aluminum nitride, carbon substitutional on nitrogen next to a carbon substitutional on nitrogen, charge +1, spin 1/2, about Cs symmetry, nucleus: N with 4 Al at 1.86 to 1.90 Å, 3.16 Å from the atom with the most spin, mean of 2 alike by r2SCAN on HSE06 geometries (remark: this charge is never the stable one) => e²Qq/h (¹⁴N) -0.33 MHz, atomic spin population (Voronoi partitioning) 0.025 electrons
h-BN (P63/mmc), N on B's site next to a vacancy of B, at the measured lattice, charge 0, spin 1/2, about Cs symmetry, nucleus: N with 3 B at 1.44 to 1.49 Å, 2.46 Å from the atom with the most spin by r2SCAN on HSE06 geometries (remark: the sign means little, as η is near 1) => e²Qq/h (¹⁴N) 0.20 MHz